hybrid DFT (HSE06) run on Cd2SiO4 (I-42d, no. 122), in the Zn2SiO4 lattice finished: computed bandgap = 3.5 eV
hybrid DFT (HSE06) run on CuSn2Sb (R-3m, no. 166) finished: computed bandgap = 0.0 eV